DFT results

## La2Sc2Ge2N (I4/mmm), (100) surface, 6.5 Å film
HSE06 hybrid DFT results
density of states within about 0.2 eV of the Fermi energy: 0.625 states/eV per atom